First-principles data

HISS predicts that the Ir2La2P3Pt2(100) surface (space group I-4m2) (thickness t = 4.1 Å) (remark: doubtful: it includes the strain energy of another functional's geometry) has a surface energy of 1.69 J/m².
DFT (PBEsol) gives Se2Ta2Te (space group Pm) a volume per atom of 20.9 Å³/atom.
vdW-DF-C09 gives a Cd-for-Zn substitution in NiPd2Zn (space group P4/mmm) (site fraction 1/8) a density of electronic states g(E) within roughly 0.4 eV on either side of the Fermi level of 1.099 states/eV per atom, a degree of spin polarisation around EF of -28.78 %, a total spin magnetic moment of the cell of 2.931 μ_B and a largest local spin magnetic moment μ_spin of 0.336 μ_B.
HISS gives the (010) surface of AgAlS2 (space group Pna21) (7.9 Å film) a calculated minimum vertical band gap of 3.802 eV. In the lab, bulk AgAlS2 (chalcopyrite, I-42d) shows a band gap of 3.13 eV.
MS1 gives a neutral Sc vacancy in ScCo4Al3 (space group P4/mmm) (32-atom cell) a density of electronic states g(E) within roughly 0.4 eV on either side of the Fermi level of 0.263 states/eV per atom.
r2SCAN+SOC predicts that a Pd-for-Pt substitution (site 1 of 7) in Al5Pt11 (space group P2/m) (site fraction 1/22) has a density of electronic states g(E) within roughly 0.4 eV on either side of the Fermi level of 0.337 states/eV per atom.
r2SCAN+rVV10 predicts that Hf2Ti5Zn10Zr3 (space group I4mm) has a calculated Eg of 0.00 eV.
DFT (PBEsol) gives the (001) surface of Au4Cu4Ge (space group I4/mmm) (5.7 Å film) a work function φ of 4.73 eV.
HSE06 hybrid DFT gives Ge3MoSiW (space group Amm2) a density of electronic states g(E) within roughly 0.4 eV on either side of the Fermi level of 0.104 states/eV per atom.
DFT-LDA predicts that HfIrMnRh (space group F-43m) has a density of electronic states g(E) within roughly 0.2 eV on either side of the Fermi level of 0.353 states/eV per atom, an average vF of 3.864 10⁵ m/s, a degree of spin polarisation around EF of -43.51 % and a largest local spin magnetic moment μ_spin of 3.695 μ_B.
r2SCAN meta-GGA gives a neutral vacancy on the In sublattice in InOSr3 (space group Pmma) (30 atoms per supercell) an average outward movement of the atoms coordinating the defect site of 0.069 angstrom and a maximum displacement of a host atom from its unrelaxed position of 0.129 angstrom.
r2SCAN meta-GGA predicts that the B4CaSc(11-20) surface (space group P6/mmm) (thickness t = 4.8 Å) has a mean NN distance of 1.992 angstrom, a separation of the film's two opposite outermost atomic planes of 3.831 angstrom and a minimum distance between any two atoms of 1.662 angstrom.